PBEsol (partly with r2SCAN force constants) + T-matrix and Boltzmann transport predicts that carbon-site lanthanum (La_C) in 4H-SiC (4H phase, La displaced from the C h site on relaxation, +3 charge state, without scattering by free carriers, isotropic average) (remark: the same calculation in r2SCAN missed its lab check on dopants that give free carriers; the defect's scattering is probably a little low; rough, as it's largely extrapolated to long waves; from a small supercell, whose images affect the defect strongly) has a phonon thermal conductivity at room temperature and a defect density of 1 × 10²¹ cm⁻³ of 27.2 W/m-K. r2SCAN + T-matrix and Boltzmann transport gives an interstitial boron atom (B_i) in Ga1 In1 O4 Zn1 [No. 160] (ordered approximant, +3 charged defect, excl. free-carrier scattering, directional avg.) (remark: this method missed its lab check on dopants that give free carriers; the defect's scattering is probably a little low; rough, as it's largely extrapolated to long waves; the real, disordered material conducts heat much less well) a phonon thermal conductivity at room temperature and a defect density of 1 × 10²¹ cm⁻³ of 6.34 W/m-K.